First-principles data

With ωB97X-D3(BJ), we obtain for gaseous ZrCl3(StBu)⁺ (doublet, cation of: (tert-butanethiolato)trichlorozirconium) a ∠(Cl–Zr–S)_max of 110 deg.

With PBEsol ΔSCF on r²SCAN+rVV10 geometries, we obtain for an N atom (in C4H13MoN2; bonded to 2 C and Mo; N-C 1.45 to 1.46 Å, N-Mo 1.89 Å) of the adsorbed product of the step O-Mo(NMe2)3* → O-MoH(NMe2)2* + MeN=CH2 (earlier: Mo(NMe2)4 binds at O-H and loses NMe2 as HNMe2) on (101) surface of α-cristobalite SiO₂ with a single-silanol density of 4.9 nm⁻² (adsorbed at an areal density of 0.61/nm²) (remark: not checked against measurements; not fully relaxed in its magnetic state; the product may have lower forms) a core-level N 1s binding-energy shift (relative to N bonded to 2 C and Mo in gaseous Mo(NMe2)4) of 1.48 eV.

With HSE06 on r²SCAN geometries, we obtain for an O atom (bonded to 2 In and 2 Zn at 2.05 to 2.20 Å) in amorphous In-Zn oxide (In:Zn = 1:2) (defect-free, quenched sample 2) (remark: such values missed their lab check; a learned potential made the glass) a ¹⁷O quadrupolar coupling constant C_Q of 3.13 MHz.

Calculations on the thermal ALD recipe for NiSi with NiCl₂(TMEDA) first, Si₂Cl₆ second and H₂ third on (111)-oriented, Ni/Si-terminated NiSi (doses: 10 Pa for 2 s then 100 Pa for 10 s then 100 Pa for 10 s, with 5 s purges, tmeda: tetramethylethylenediamine) with a mean-field microkinetic model on optB88-vdW//rev-vdW-DF2 (worse than guessing on published processes) (remark: this model missed its lab check; growth from the precursor alone may be false; the model has no sink for the precursor's carbon, so any that stays limits growth; some by-products' volatility is assumed; self-limited growth, off the film's composition) yield a net number of Ni atoms deposited per unit area per cycle at 200 °C of 0.73 atoms/nm², a net number of Si atoms deposited per unit area per cycle at 200 °C of 0.28 atoms/nm², a net number of Ni atoms deposited per unit area per cycle at 400 °C of 1.7 atoms/nm² and a net number of Si atoms deposited per unit area per cycle at 400 °C of 0.65 atoms/nm².